Computed values

Crystal & System & Functional & Remark & Result \\
\hline
gaseous SbFCl & name: chlorofluoroantimony & ωB97M-V//ωB97X-D3(BJ) & - & Sb 5p AO contribution to the ionized MO (vertical ionization) 82 %; Cl 3p AO contribution to the ionized MO (vertical ionization) 10 %; F 2p AO contribution to the ionized MO (vertical ionization) 5 %; root-mean-square radius of the orbital emptied on vertical ionisation 1.8 Å \\
substitutional P on Si sites at the WSi$_2$(110)/TiN(111) interface (tetragonal WSi$_2$, Ti-terminated TiN) & one solute per 0.71 nm² of interface, lattice-matched at 4:9 surface cells with a 0.2° twist, mismatch strain of 1.2% and 0.4% taken up by TiN & r²SCAN & not checked against measurements; an idealized interface, with no sites tried inside the TiN; the conductor would break within itself first & E$_{seg}$^FS, substitutional solute from bulk WSi$_2$ to the WSi$_2$ fracture surface (negative = bound) -0.69 eV \\
a-In–Ga–Zn–O with cation ratio In:Ga:Zn = 1:1:4 & O atom (bonded to 1 In, 1 Ga and 1 Zn at 1.82 to 2.14 Å), non-defective cell, melt-quench realization 1 & LAK on r2SCAN geometries & such values missed their lab check; a learned potential made the glass & electric quadrupole coupling constant C_Q of the O-17 nucleus -3.22 MHz \\
a free-standing (011) film of 8 cation layers cut from monoclinic (P21/c) HfO2 & with 3 × (O replaced by 2 F) on each face per 37 Å² cell & r2SCAN+rVV10 & not checked against measurements & deviation of the cation interplanar spacing d_1,2 from its bulk value (planes indexed from the surface, averaged over the two film surfaces) 11.4 %; deviation of the cation interplanar spacing d_2,3 from its bulk value (planes indexed from the surface, averaged over the two film surfaces) -3.4 %; deviation of the cation interplanar spacing d_3,4 from its bulk value (planes indexed from the surface, averaged over the two film surfaces) 0.8 %; deviation of the cation interplanar spacing d_4,5 from its bulk value (planes indexed from the surface, averaged over the two film surfaces) -0.7 % \\
bare Cu2O(111) & ordered monolayer of the amine C8H19N (R-NH2 → RNH2*, R = octyl), 3.23 molecules per nm², 1 per cell & rev-vdW-DF2 & a non-stoichiometric surface may be more stable; includes a rearrangement of the surface & tail gauche bond count 0 per cell; average number of bonds between adsorbate and surface, N$_b$ 1 per molecule; N(molecule)–Cu(surface) bond length 1.93 Å \\
otherwise H-covered 4H-SiC(0001) with bilayer steps & reaction SiH2Cl* + H* → SiH2* + HCl(g) (elimination from an adsorbed fragment; the group's Cl leaves with the other site's H, and its Si atom bonds to that site) at two neighbouring atoms of a step's edge (C-SiH2Cl and C-H), 2.62 nm² cell & r2SCAN+rVV10 & the reference surface relaxed to a lower form & d(Si-C) of the new bond, product 1.98 Å \\
gaseous AlH2(OtBu) & name: (tert-butoxo)dihydridoaluminium & ωB97X-D3(BJ) & - & stockholder (Hirshfeld) charge on Al 0.54 e; stockholder (Hirshfeld) charge on each H atom attached solely to the central Al -0.16 e; Hirshfeld charge on the tert-butoxide ligand -0.21 e \\
monoclinic ZrO$_2$ & hydrogen interstitial neighboring a fluorine interstitial, charge -1, spin 1/2, about C1 symmetry, nucleus: Zr with 7 O at 2.06 to 2.23 Å, 3.42 Å from the atom with the most spin & PBEsol on HSE06 geometries & hardly checked against measurements for such a metal; this charge is never the stable one; much of the isotropic part may be the PAW potential's error; the isotropic part is numerically unsure by about 3 MHz; the orbital term is left out, and may be large; the isotropic part lacks core polarization & a$_{iso}$(⁹¹Zr) -1.56 MHz \\